Compound	Symmetry	System	Theory	Result
ScCuV2O7	C2	-	PET-OMat-S+D3(BJ) (machine-learned potential)	lowest optical phonon frequency at Γ (imaginary shown as negative) 62.90 cm-1
ScPdAs2	P4/nmm	-	DFT-HSE06	calculated E_gap 0.00 eV
CoPt2	Immm	all spins aligned parallel	vdW-DF2	magnetic moment 0.88 μ_B/atom
La3V2N6	I4/mmm	-	DFT-HSE06	D(E) averaged from about 0.4 eV below to about 0.4 eV above EF 0.128 states/eV per atom